We ran r2SCAN, intrinsic part, bands filled at 300 K on tetragonal Nb2ReO3 (space group No. 123) (remark: without its moments) and found that its r2SCAN SHC is -343 ħ/e S/cm and its σSH (r2SCAN, spin ∥ spin current) is 209 ħ/e S/cm.
We ran r2SCAN+rVV10 on rhombohedral Sc3In3Te4I4(11-20) surface (space group No. 160) and found that its ionization energy is 5.3 eV.
When monoclinic Nb3Mo2ReAl2 (space group No. 5) is calculated with r2SCAN, for the best-conducting or the mean polarisation (remark: above a zero of ε1 at 0.21 eV that is too damped to count), the energy of the lowest-lying plasmon mode for the most conducting or the mean polarization is 20.62 eV.
When rhombohedral Ba3Y2Ge2Se4 (space group No. 166) is calculated with r2SCAN+rVV10, the density is 5.43 g/cm³, the energy above the convex hull of competing phases is 101 meV/atom, the cohesion energy is 4.93 eV atom⁻¹ and the electronic density of states at the Fermi level N(EF) is 0.25 per eV per atom.